DFT results

Formula & Space group & System & Theory & Remark & Result & measured \\
\hline
TaNbRu$_2$ & P4/mmm & (001) biaxial strain, ε = +0.75% & PBEsol+SOC & - & DOS within ~0.2 eV of E$_F$ 0.886 states/eV per atom & - \\
delafossite AgTaN$_2$ & - & (11$\bar{2}$0) biaxial strain, ε = -0.5% & DFT (r2SCAN) & - & calculated lowest direct band-gap energy E$_{dir}$ 1.428 eV & - \\
PbSnAsF & Amm2 & at the lattice parameters of PbSnPF & SCAN & - & DOS within ~0.2 eV of E$_F$ 0.323 states/eV per atom; avg. Fermi velocity v$_F$ 5.601 10⁵ m/s & - \\
Cs$_2$AgYCl$_6$ & P4/mmm & - & DFT (PBEsol) & - & stiffness matrix element C13 10.41 GPa; stiffness matrix element C33 21.88 GPa; stiffness matrix element C44 6.42 GPa; Poisson's ratio from the Hill-averaged bulk and shear moduli 0.294; longitudinal sound velocity v$_l$ (polycrystalline) 3.143 km/s; shear sound speed (polycrystalline) 1.697 km/s & - \\
YSc2BN4 & I-4m2 & - & DFT (PBEsol) & - & formation energy -0.96 eV per atom & - \\
Sn3Si5 & Cm & - & DFT (PBEsol) & - & ρ 4.132 g/cm³; mean NN distance 2.441 angstrom; lattice constant a 13.71 angstrom; length of lattice vector b 4.128 angstrom; c-axis length 7.153 angstrom; cell angle beta (conventional cell) 99.57 degrees & - \\
BaSrIrO$_4$ & I4mm & -4.5% axial strain in the [100] direction & DFT (PBE) & doubtful & elastic strain energy 7.850 meV/atom & - \\
MgI2 & R-3m & +3% biaxial strain in the (0001) plane & GW (G0W0@PBE) & - & calculated lowest direct band-gap energy E$_{dir}$ 5.034 eV & - \\
SiO2 & P6522 & +1.5% uniaxial strain along [0001] & non-SCC DFTB (tight binding) & - & elastic strain energy 1.110 meV/atom; uniaxial tensile stress (negative in compression) 1.405 GPa & - \\
MgSn3O4 & Amm2 & - & rev-vdW-DF2 & - & lattice constant a 3.894 angstrom; length of lattice vector b 7.584 angstrom; c-axis length 9.657 angstrom; ρ 5.175 g/cm³; mean NN distance 2.113 angstrom & - \\
MgCd$_3$Zn$_2$S$_6$ & P3m1 & - & HSE06@PBE & - & calculated lowest direct band-gap energy E$_{dir}$ 2.273 eV & - \\
CuAu-ordered Ga$_2$PAs & - & - & DFT (PBE) & doubtful & orientationally averaged electronic relative permittivity ε$_r$,∞ 12.67; orientationally averaged refractive index in the long-wavelength limit 3.559 & - \\
SiSn & P3m1 & - & DFT (LDA) & - & Hill-averaged shear modulus G$_H$ 37.24 GPa; aggregate Young's modulus Y (VRH) 93.60 GPa; stiffness matrix element C11 118.6 GPa; stiffness matrix element C12 41.24 GPa; stiffness matrix element C13 29.67 GPa; stiffness matrix element C33 139.3 GPa & - \\
PtNi$_6$CuAl$_8$ & Pmmm & - & WC & - & DOS within ~0.4 eV of E$_F$ 0.348 states/eV per atom & - \\
B1-MoN & Fm-3m & - & DFT (PBEsol) & - & ρ 9.222 g/cm³; mean NN distance 2.147 angstrom; lattice constant a 4.294 angstrom; mean distance between the molybdenum site and the 6 closest atoms 2.147 angstrom & MoN (B1 (NaCl type), Fm-3m): a = 4.212 Å (film, reactive rf sputtered); MoN (hexagonal): density = 9.2 g/cm³ (298 K) \\
Sr2HfSnO6 & I4/m & -3% uniaxial strain along [110], other dimensions held & DFT (PBE) & - & electron effective mass 0.39 m_e & - \\
TaPd$_5$ & F$\bar{4}$3m & - & DFT (PBE) & - & DOS within ~0.2 eV of E$_F$ 0.517 states/eV per atom & - \\
CsGa7 & R-3m & - & r2SCAN+D3(BJ) & - & DOS within ~0.4 eV of E$_F$ 0.177 states/eV per atom & - \\
Ag$_3$Au & Pm$\bar{3}$m & at the lattice parameters of Ag$_3$In & PET-OMAD-S (machine-learned potential) & - & lowest ω$_{opt}$(Γ) (< 0 if imaginary) 90.39 1/cm & - \\
antimony (Sb) & Fm$\bar{3}$m & - & revPBE & - & DOS within ~0.2 eV of E$_F$ 0.729 states/eV per atom; avg. Fermi velocity v$_F$ 13.30 10⁵ m/s & - \\
Bi$_2$ScFeO$_6$ & R3 & (11$\bar{2}$0) biaxial strain, ε = +2% & PET-OMat-S (machine-learned potential) & - & volume 13.8 A^3/atom & - \\
NaHHf$_2$O$_5$ & Cm & - & DFT (PBE) & - & calculated lowest direct band-gap energy E$_{dir}$ 3.012 eV & - \\
Al$_3$B$_5$Sb$_8$ & Pm & - & PBE+D3(BJ) & - & ρ 5.428 g/cm³; mean NN distance 2.237 angstrom; lattice constant a 6.818 angstrom; length of lattice vector b 3.660 angstrom; c-axis length 13.80 angstrom; cell angle beta (conventional cell) 99.92 degrees & - \\
rhombohedral lanthanum aluminate & R$\bar{3}$c & - & DFT (PBEsol) & - & static ε$_r$ 26.7 & static permittivity = 23 (rhombohedral perovskite, 298 K) \\